Compound & Case & Theory & Remark & Result \\
\hline
(110) face of bare molybdenum & ordered monolayer of the alcohol C4H10O (R-OH → RO* + ½ H2, R = butyl), Γ = 4.09 molecules nm⁻², 2/cell & optB88-vdW on rev-vdW-DF2 geometries & not checked against measurements & ΔE_rxn per molecule (vs uncoated surface + gas, negative if favourable) -2.12 eV \\
germanium & C(Ge)–N(Ge), total spin moment of 1 μB in the -2 charge state and 0 μB in the -3 charge state & DD-r²SCAN & it has rearranged away from the named sites; one charge is never the lowest (negative U); depends on the cell's size; such values missed their lab check & Franck-Condon photoionization energy for electron release from charge -3 0.19 eV; vertical emission energy for radiative hole capture at charge state -3 0.52 eV; vertical optical transition energy for hole ionization at q = -2 0.70 eV \\